Calculated properties

Rb<sub>2</sub>Li<sub>2</sub>ThS<sub>4</sub> (space group C2/m, No. 12)
functional: r²SCAN+rVV10
mean Bader atomic volume of rubidium: 28.2 Å^3
mean Bader atomic volume of lithium: 3.5 Å^3
mean Bader atomic volume of thorium: 20.8 Å^3
mean Bader atomic volume of sulfur: 35.5 Å^3